At the a calculation of the electrons' pair interaction (RPA screening on LDA's bands) level, AlReTc2Th2 [No. 63] shows a dimensionless screened Coulomb repulsion μ of 0.35.